Computed values

## wurtzite indium monoarsenide [P63mc, hexagonal]
PBEsol results
a: 4.298 Å
unit-cell parameter c: 7.061 Å
ρ_calc: 5.579 g cm⁻³
average distance from each atom to its closest neighbor: 2.635 Å
measured: a = 4.274 Å (wurtzite); InAs (F-43m): density = 5.66 g/cm³ (given as specific gravity)

## hexagonal Pd6GeSi2 [P-6, hexagonal], pressure: 9 GPa
PBEsol results
a: 6.488 Å
unit-cell parameter c: 3.361 Å
ρ_calc: 10.40 g cm⁻³
average distance from each atom to its closest neighbor: 2.449 Å
minimum distance from Ge to its nearest neighbors: 2.417 Å
maximum first-shell bond length around germanium: 2.681 Å